GeBiInTe4 [R3m], sheet, 1 layer
functional: r2SCAN
remark: doubtful
E_vac − E_VBM: 5.17 eV

LiSrTiH6 [F-43m], vanadium dopant on a Ti site, site fraction 1/4
functional: PBEsol
substitution energy: 0.30 eV